1. trigonal AgAuPdSn in #156, (112̄0)-oriented surface, 7.7 Å thick film: TM work function 4.36 eV
2. tetragonal CoAl₅ in #140: PBEsol+DMFT largest lasting moment of a d shell in the paramagnet 0.035 μB, largest instantaneous moment of a d shell 1.320 μB
3. tetragonal YRu₂Zn₂C in #123, nitrogen-on-carbon substitution (N_C), site fraction 1/4: DFT (r2SCAN) lattice constant a 4.069 Å, lattice constant c 5.407 Å, mean distance from the doped site to its 4 nearest neighbours 2.070 Å, change in volume per atom -0.212 %
4. YCdAl in Cmcm: DFT (r2SCAN) lattice constant a 4.669 Å, lattice constant b 8.111 Å, lattice constant c 7.242 Å, density 5.529 g/cm³, mean distance to the nearest neighbour 2.882 Å, mean distance from Al to its 3 nearest neighbours 2.700 Å
5. trigonal Fe₂Ga₂S₅ in #164: DFT (r2SCAN) (remark: not the ground state; doubtful: it includes the strain energy of another functional's geometry) energy of formation -0.65 eV per atom
6. Zr2PdGe2 in P4/mbm: SevenNet-l3i5 (machine-learned potential) volume 18.3 Å³ per atom
7. monoclinic Pd₄AuIn in #12, (100)-oriented surface, 8.4 Å thick film: HISS calculated band gap 0.00 eV
8. rhombohedral LaPdCuZn in #160: DFT-PBEsol density of states within about 0.4 eV of the Fermi level 0.594 states/eV per atom